Computed values

rearranged amorphous Si3N4 with F and NH, one impact of a neutral 25 eV H atom, incidence normal to the surface, impact site 0.1 Å from the uppermost Si atom, passing 0.69 Å from F sitting 0.6 Å above the top and 0.10 Å from Si sitting 0.8 Å below the top, target at 0 K by r2SCAN molecular dynamics (remark: not checked against measurements; one trajectory, not a mean; a learned potential made the glass) -> kinetic energy of the scattered H 21.46 eV, E_f/Ei of the scattered H 85.9 %, polar exit angle θf of scattered H, measured from the normal 43 deg, deflection angle of the reflected H from its incoming direction 137 deg